First-principles data

Al2 C1 Ge2 Y2 (I4/mmm) by r2SCAN meta-GGA -> resistivity times mean free path along worst axis 61.7 ×10⁻¹⁶ Ω m²
Eu1 H2 (Pnma) by r2SCAN meta-GGA -> site moments (Eu) 6.60 μB
Ga1 Ge1 Ir2 Mn2 Ti2 (P-4m2) by r2SCAN meta-GGA -> electrons per atom (filled shells, Ge 4p) 3.2, band centre from the Fermi level (filled shells, Ge 4p) -4.75 eV
FeNi2 (Cm) by r2SCAN meta-GGA -> resistivity times mean free path along worst axis 12.3 ×10⁻¹⁶ Ω m², spin polarisation of current 73 %
Na2HfSe3 (C2/m) by r2SCAN meta-GGA -> electrons per atom (filled shells, Hf 5d) 2.6, electrons per atom (filled shells, Se 4p) 4.9, band centre from the valence band top (filled shells, Se 4p) -1.94 eV
C12H32Br2CuO10 (P-1) by r2SCAN+rVV10 -> energy of formation -0.50 eV/atom
Al1 Ca2 O6 Ti1 (P21/c) by r2SCAN meta-GGA -> volume 10.8 Å³/atom
Cr2 Mn1 O8 W1 (Cmmm) by r2SCAN+U -> hole mass (along a) 2.9 m_e, hole mass (along c) 5.1 m_e, hole mass (along b) 6.5 m_e